DFT results

When gaseous SnCl2(OH2) (name: aquadichlorotin) is calculated with ωB97X-D3(BJ), the Hirshfeld charge on the Sn atom is 0.41 e, the Hirshfeld charge on each Cl atom is -0.29 e and the Hirshfeld charge on the aqua ligand is 0.17 e.
When an interstitial O2 molecule in amorphous In-Ga-Zn oxide (In:Ga:Zn = 4:1:1) (at a site beside a void where it rests at charge 0 as a triplet O2 molecule, with O bonded to Zn at 2.33 Å, and O bonded to no metal, Fermi level at the conduction band minimum, against O2 gas) is calculated with HSE06 (remark: a learned potential made the glass; not checked against measurements, and a related check on crystals missed; without dispersion; one site in one model), the formation energy (charge 0) is 1.05 eV, the formation energy (charge -1) is 0.76 eV and the formation energy (charge -2) is 0.32 eV.